{"compound": "Zr2CoNi", "space_group": "Fm-3m, #225", "method": "r2SCAN", "bulk modulus B [GPa]": 137}
{"compound": "ZnTe", "space_group": "F-43m", "method": "r2SCAN", "bulk modulus B [GPa]": 50, "measured": "bulk modulus = 51 GPa (cubic ZnS type, mean cation polyhedral modulus, equals crystal's by symmetry)"}
{"compound": "Ba8PtO2", "space_group": "C2/m, #12", "method": "r2SCAN", "bulk modulus B [GPa]": 10}
{"compound": "NaAsF6", "space_group": "Fm-3m, #225", "method": "r2SCAN+rVV10", "bulk modulus B [GPa]": 29}
{"compound": "InAl2Sb3", "space_group": "Cc", "method": "r2SCAN+rVV10", "bulk modulus B [GPa]": 54}
{"compound": "ZrAuAl", "space_group": "Pnma, #62", "method": "r2SCAN", "bulk modulus B [GPa]": 141}
{"compound": "Ir3InGa2", "space_group": "P4/mmm, #123", "method": "r2SCAN", "bulk modulus B [GPa]": 224}
{"compound": "La3Cu2In3", "space_group": "C2/m", "method": "r2SCAN+rVV10", "bulk modulus B [GPa]": 56}
{"compound": "Sc2BiO", "space_group": "P4/nmm, #129", "method": "r2SCAN+rVV10", "bulk modulus B [GPa]": 98}
{"compound": "Pd9ZnSb2", "space_group": "P4/mmm, #123", "method": "r2SCAN", "bulk modulus B [GPa]": 165}
{"compound": "Zr6RhTe2", "space_group": "P-62m, #189", "method": "r2SCAN", "bulk modulus B [GPa]": 122}
{"compound": "In31GeN32", "space_group": "Pm-3m, #221", "method": "r2SCAN", "bulk modulus B [GPa]": 184}
{"compound": "TaAl3", "space_group": "Pm-3m", "method": "r2SCAN", "bulk modulus B [GPa]": 137}
{"compound": "Th2Ni5B4", "space_group": "C2/m, #12", "method": "r2SCAN", "bulk modulus B [GPa]": 171}
{"compound": "Mn4Cu2Ga2N", "space_group": "P4/mmm", "method": "r2SCAN", "bulk modulus B [GPa]": 101}
{"compound": "AgCd2AlSe4", "space_group": "I-42m", "method": "r2SCAN+rVV10", "bulk modulus B [GPa]": 57}
{"compound": "YTiNbO6", "space_group": "P2_1/c, #14", "method": "r2SCAN", "bulk modulus B [GPa]": 165}
{"compound": "BiRuO5", "space_group": "P1, #1", "method": "r2SCAN+rVV10", "bulk modulus B [GPa]": 28}
{"compound": "LiMn6Ge6", "space_group": "P6/mmm", "method": "r2SCAN", "bulk modulus B [GPa]": 125}
{"compound": "cubic Laves phase GdIr2", "method": "r2SCAN", "bulk modulus B [GPa]": 209}
{"compound": "U2Co3Si", "space_group": "P6_3/mmc, #194", "method": "r2SCAN", "bulk modulus B [GPa]": 185}
{"compound": "TaTe4", "space_group": "P4/mcc, #124", "method": "r2SCAN+rVV10", "bulk modulus B [GPa]": 43}
{"compound": "KLa2NbO6", "space_group": "C2/m", "method": "r2SCAN", "bulk modulus B [GPa]": 99}
{"compound": "NiIr3O6", "space_group": "P2/m, #10", "method": "r2SCAN", "bulk modulus B [GPa]": 235}